[HISS] self-trapped holes (a peroxide at charge +2) in amorphous InGaZnO4, on atoms within a few Å of an O site at the top of the valence band, originally bonded to Zn at 1.97 Å, Ga at 1.99 Å, In at 2.13 Å, Zn at 2.16 Å, Fermi level at the conduction band minimum, against the perfect film (remark: a learned potential made the glass; not checked against measurements, and a related check on crystals missed; one site in one model): E^f (q = +2) = 4.08 eV